| Compound | Symmetry | System | Method | Highest phonon energy [meV] |
|---|---|---|---|---|
| In₂Ca₂Sr₂N | I4₁/amd | - | r2SCAN | 51 |
| LaIrP | I41md | - | PBEsol+SOC | 43 |
| mitrofanovite Pt₃Te₄ | - | - | PBEsol+SOC | 23 |
| La3Pt2CuIn3 | P-62m | - | PBEsol+SOC | 23 |
| Cu₂PdMg₃Y₃ | P6̄2m | - | r2SCAN | 35 |
| Sr2Rh4ZnAs3 | P-4m2 | - | r2SCAN | 29 |
| L12 AgCu₃ | - | - | r2SCAN | 30 |
| Sr₂N | R3̄m | - | r2SCAN | 51 |
| Sc₃GeN | Cmcm | - | r2SCAN | 61 |
| spinel Ga₂ZnO₄ | - | electron transport | PBEsol on HSE06 bands | 85 |
| Ag₂IrMg₂ | I4/mmm | - | r2SCAN | 41 |
| HgPd₅As | P4/mmm | - | r2SCAN | 30 |
| HfMoP | P-62m | - | PBEsol+SOC | 58 |
| PdSb₂ | Pa3̄ | - | r2SCAN | 24 |
| TaTiN | P3m1 | - | r2SCAN | 73 |
| TiAlN₂ | P4/mmm | - | r2SCAN | 87 |
| Ti₃S₄ | P6₃/m | - | r2SCAN | 50 |
| Np | Pnma | - | r2SCAN | 25 |
| IrLaAs | I4₁md | - | PBEsol+SOC | 31 |
| AlAgTe₂ | I4̄2d | electron transport | PBEsol on HSE06 bands+SOC | 41 |
| SnZnSr | P6₃/mmc | - | PBEsol+SOC | 24 |
| Al₂Ba | Fd3̄m | - | r2SCAN | 30 |
| AgBa | Pnma | - | r2SCAN | 12 |
| CaRhSn2 | Cmcm | - | r2SCAN | 26 |
| Ti3W | Cmcm | - | PBEsol+SOC | 33 |
| Ga7AlP8 | F-43m | electrons | PBEsol on HSE06 bands+SOC | 56 |
| Ti₆CN₂ | P4₂/mnm | - | r2SCAN | 86 |
| Ti₃CAs | Cmcm | - | r2SCAN | 82 |
| B2 AgY | - | - | r2SCAN | 19 |
| Ti₆CN₅ | C2/m | - | r2SCAN | 86 |
| CuPd₃Y₄ | Pmm2 | - | r2SCAN | 22 |
| GaSr₄Si₃ | Pmm2 | - | r2SCAN | 40 |